| Compound | Symmetry | System | Method | Remark | Result |
|---|---|---|---|---|---|
| Ti₂Br₄ICl | Pm, monoclinic | - | optPBE-vdW | - | volume per atom 30 Å³ per atom |
| Hf₂CoNi₃Si₄ | P4̄m2, tetragonal | - | hybrid DFT (HSE06) | doubtful: it includes the strain energy of another functional's geometry | ΔH_f -0.8 eV per atom |
| Nb₄InB₂P | P6̄m2, hexagonal | - | DFT (r2SCAN) | - | unit-cell parameter a 3.303 Å; c lattice constant 13.03 Å; density 7.269 g cm⁻³; average distance from each atom to its closest neighbor 2.394 Å; shortest interatomic contact 2.243 Å |
| CsRbV₂N₄ | F4̄3m, cubic | - | HSEsol | - | volume per atom 17 Å³ per atom |
| Ti₃Te | - | (111) slab, about 7 Å thick, with Hf for the outermost Ti | DFT (r2SCAN) | - | density of electronic states g(E) within roughly 0.2 eV on either side of the Fermi level 0.858 states/eV per atom |
| MnRhCl6 | C2 | - | DFT (r2SCAN) | doubtful: it includes the strain energy of another functional's geometry | ΔH_f -1.1 eV per atom |
| LaAu₆Si₂ | P4/mmm, tetragonal | Ga_Si, 1 in 8 | hybrid DFT (HSE06) | - | density of electronic states g(E) within roughly 0.4 eV on either side of the Fermi level 0.289 states/eV per atom |
| SnSSe | C2/m | sheet, 1 layer | rVV10 | - | ΔH_f -0.3 eV per atom |
| BaSr2Cu | R3m | Ca substituting for Sr (site 2 of 2), 1 in 14 | DFT-PBEsol | - | density of electronic states g(E) within roughly 0.4 eV on either side of the Fermi level 1.042 states/eV per atom |
| Sc₃URe₈ | P3m1, trigonal | - | EV93 | - | density of electronic states g(E) within roughly 0.4 eV on either side of the Fermi level 1.028 states/eV per atom; degree of spin polarisation around E_F 14.18 %; maximum local spin moment 1.413 Bohr magnetons |
| Rb₂PoCl₆ | I4/m, tetragonal | (101)-oriented surface, 6.0 Å film | DFT-PBEsol | - | IP 6.8 eV |
| YAlO3 | R-3c | Ti substituting for Y, 1 in 8 | DFT (r2SCAN) | - | unit-cell parameter a 5.234 Å; c lattice constant 12.71 Å; mean dopant–neighbour distance over the 3 closest atoms 2.119 Å; ΔV_atom/V_atom -0.355 % |
| MgYAgCu | F4̄3m, cubic | neutral V_Mg, 32-atom cell, from the pure elements | r2SCAN+SOC | doubtful | E_form 1.9 eV |
| ordered PbSe₀.₇₅Te₀.₂₅ | Imm2, orthorhombic | (100)-oriented surface, 6.2 Å film | hybrid DFT (HSE06) | - | calculated minimum direct energy gap 1.472 eV |
| CrPt₃ | I4/mmm, tetragonal | neutral Pt_Cr, 32-atom cell, Cr-rich | DFT (r2SCAN) | doubtful: it includes the strain energy of another functional's geometry | E_form 1.7 eV |
| Hf₂TiCrN₄ | I4̄m2, tetragonal | W_Cr, 1 in 4 | N12 | doubtful | net spin magnetization integrated over the cell 7.744 Bohr magnetons |
| Ba₂SnBi₂ | Immm, orthorhombic | (010)-oriented surface, 11.1 Å film | MGGAC | - | calculated band-gap energy 0.0 eV |
| Sc₄CoSb | C2/c, monoclinic | (010)-oriented surface, 12.2 Å film | DFT (r2SCAN) | - | work function φ 3.4 eV |
| TiIr₅ | Cmmm, orthorhombic | neutral V_Ti, 36-atom cell, Ir-rich | hybrid DFT (HSE06) | doubtful: it includes the strain energy of another functional's geometry | E_form 2.7 eV |
| Ti₂IrAl₃ | P6₃/mmc, hexagonal | - | DFT (r2SCAN) | - | density of electronic states g(E) within roughly 0.4 eV on either side of the Fermi level 0.591 states/eV per atom; degree of spin polarisation around E_F 15.18 %; maximum local spin moment 1.016 Bohr magnetons |
| RbLi₂AcBi₂ | P3̄m1, trigonal | (112̄0)-oriented surface, 7.3 Å film | HSE03 | - | IP 3.6 eV |
| CaCo₄Sn₆ | I4̄2m, tetragonal | (001)-oriented surface, 13.9 Å film | PET-OMat-S (machine-learned potential) | - | specific surface energy 0.9 J/m^2 |
| Ba2PbBr3I3 | P-62m | - | DFT (r2SCAN) | - | conduction-band effective mass 0.72 m_e |
| ScPd₇Ge₂ | - | (100) slab, about 8 Å thick (on the ordered crystal's own axes), with Ni for the outermost Pd | hybrid DFT (HSE06) | - | calculated band-gap energy 0.0 eV |